Simulation summary

Rb3TeH (Pm-3m)
functional: DFT-LDA
lowest optical phonon frequency at Γ (imaginary shown as negative): 43.16 cm-1
mean high-frequency relative permittivity: 4.229
direction-averaged n(0): 2.056
n_e − n_o: 0.000

Mo3V (Cmcm)
functional: DFT (PBEsol)
lowest optical phonon frequency at Γ (imaginary shown as negative): 151.6 cm-1
dimensionless electron–phonon coupling λ_el-ph: 0.263
electronic mean free path at T = 300 K: 16.11 nm